Calculated properties

formula & system & functional & ¹⁴N isotropic hyperfine coupling constant [MHz] & axial part b of the ¹⁴N hyperfine interaction (A∥ = a$_{iso}$ + 2b) [MHz] & e²Qq/h (¹⁴N) [MHz] & atomic spin population (Voronoi partitioning) [electrons] \\
\hline
sinoite (Si$_2$N$_2$O) & F$_{\mathrm{O}}$-V$_{\mathrm{Si}}$ complex, charge -1, spin 1, about C1 symmetry, nucleus: N with 2 Si at 1.68 to 1.69 Å, with the most spin & DD-PBE0 on HSE06 geometries & 26.0 & 19.0 & 5.49 & 0.816 \\